Calculated properties

- Ca₃Au₄Zn₂ in C2/m: DFT-r2SCAN unscreened plasma energy of free electrons 4.93 eV, least unscreened plasma energy over polarisations 3.95 eV, lowest plasmon 10.96 eV, plasmonic quality −ε1/ε2 at 633 nm 0.64, sunlight absorbed by an opaque piece 33 %, daylight through a 10 nm film 36 %